Computed values

## Cs2LiSbI6 (Fm-3m, no. 225)
WC results
V/N: 40.0 Å^3/atom

## Na2AuClBr2 (P3m1, no. 156)
PET-MAD-S 1.6 (machine-learned potential) results
lowest Γ-point phonon frequency excluding acoustic modes (imaginary reported as negative): -54.64 cm^-1

## AlNbO4 (P-4m2, no. 115)
revPBE results
V/N: 10.4 Å^3/atom

## GeBiSbS4 (R3m, no. 160)
LDA results
V/N: 22.2 Å^3/atom

## YAlO3 (Imma)
GGA-PBEsol results
static εr: 23.3
experimental value: YAlO3 (phase not stated): static permittivity = 16 (77 K, at 10 GHz)

## PtPdIn2 (C2/m)
GGA-PBEsol results
theoretical bandgap energy: 0.00 eV

## TiNb4C2N3 (R-3m, no. 166), at 2.5 GPa
GGA-PBE results
volumetric change: -0.841 %

## InGa2P3 (P3m1, no. 156), -1% uniaxial strain along [0001]
GGA-PBEsol results
energy relative to the unstrained structure: 0.960 meV per atom
uniaxial stress (tension positive): -1.410 GPa

## Ca3Cu2O4Cl2 (I4/mmm, no. 139), -0.5% biaxial strain in the (001) plane
GGA-PBE results
V/N: 15.0 Å^3/atom

## GeSi11 (P3m1, no. 156)
SevenNet-l3i5 (machine-learned potential) results
bulk modulus B0: 86 GPa

## delta′-NbN (P63/mmc, no. 194), -0.8% uniaxial strain along [1-100]
r²SCAN results
⟨ε⊥⟩: 0.261 %

## V2AlC MAX phase (P63/mmc, no. 194), -2% biaxial strain in the (0001) plane
GGA-PBEsol results
N(E) within ~0.2 eV of EF: 0.532 states/eV per atom
energy relative to the unstrained structure: 12.32 meV per atom
average of the two in-plane principal stresses (tension taken as positive): -7.987 GPa

## ordered Mg0.5Hg0.5O (P3m1, no. 156)
PET-OMat-S (machine-learned potential) results
remark: without LO-TO splitting
ω_max(Γ): 566 cm^-1

## ordered In0.5Al1.5O3 (Cm, no. 8), +0.5% biaxial strain in the (001) plane
PW91 results
remark: doubtful: it includes the strain energy of another functional's geometry
energy relative to the unstrained structure: 0.599 meV per atom

## BiTeCl (P63mc, no. 186), +1.5% uniaxial strain along [0001]
r²SCAN+D3(BJ) results
⟨ε⊥⟩: -0.246 %

## Sn2ZnO3 (Cmm2, no. 35)
PBEsol+D3(BJ) results
remark: doubtful: it includes the strain energy of another functional's geometry
heat of formation: -1.23 eV atom⁻¹